{"compound": "Ga4NP2Sb", "space_group": "Pmm2, No. 25", "system": "neutral Ga monovacancy (V_{Ga}) (next to 2 N), 32-atom cell", "method": "DFT (PBEsol)", "density of states within about 0.4 eV of the Fermi energy [states/eV per atom]": 0.142}
{"compound": "Mg11AuZn2Ga2", "space_group": "P1, No. 1", "system": "far pair", "method": "BEEF-vdW", "density of states within about 0.4 eV of the Fermi energy [states/eV per atom]": 0.376}
{"compound": "Ti2CrN3", "space_group": "P-3m1", "system": "neutral N vacancy (site 2 of 3), 48-atom cell", "method": "r2SCAN meta-GGA", "average outward breathing displacement of the defect's nearest neighbours [Å]": 0.030, "greatest distance moved by any host atom [Å]": 0.048}
{"compound": "Pt6ZnSb", "space_group": "P4/mmm, No. 123", "system": "Ag substitutional on Pt (Ag_{Pt}) (next to 8 Pt, 2 Sb and 2 Zn), 1 in 24", "method": "r2SCAN+SOC", "density of states within about 0.4 eV of the Fermi energy [states/eV per atom]": 0.431}
{"compound": "(100) RhNi surface", "space_group": "I41/amd, No. 141", "system": "7.2 Å film", "method": "DFT (PBEsol)", "work function φ [eV]": 5.2}
{"compound": "(11-20) InAlAsSb surface", "space_group": "R3m, No. 160", "system": "4.3 Å film", "method": "HSE06 hybrid DFT", "calculated band gap [eV]": 2.1}
{"compound": "hexagonal tantalum diboride", "method": "MS2", "calculated band gap [eV]": 0.0, "lab value": "band gap = 0 eV (metallic, no gap)"}
{"compound": "CsKLi2TiSe4", "space_group": "P2, No. 3", "method": "r2SCANh", "remark": "doubtful: it includes the strain energy of another functional's geometry", "ΔH_mix relative to K2Li2TiSe4 (C222) and Cs2Li2TiSe4 (C222) [meV atom⁻¹]": 3.483}
{"compound": "Sr4Hf3ZrO12", "space_group": "P-1", "system": "N substituting for O (site 6 of 6), 1 in 24", "method": "r2SCAN meta-GGA", "net spin magnetisation per cell [μ_B]": 1, "highest spin moment of any atom [μ_B]": 0.691}
{"compound": "TiMo2TaS8", "space_group": "P-6m2", "system": "Sb substituting for Mo, 1 in 6", "method": "rVV10", "density of states within about 0.4 eV of the Fermi energy [states/eV per atom]": 0.434}
{"compound": "1T-TiS2", "space_group": "P-3m1", "method": "HSE06 hybrid DFT", "calculated maximum bandgap in the neighbourhood of the Fermi energy [eV]": 0.607, "calculated energy gap between occupied and unoccupied states [eV]": 0.607, "lab value": "band gap = 0.3 eV (CdI2 type, single crystal)"}
{"compound": "(100) CsNaHgTe2 surface", "space_group": "I-4m2, No. 119", "system": "11.9 Å film", "method": "r2SCAN meta-GGA", "VBM depth below vacuum [eV]": 4.3}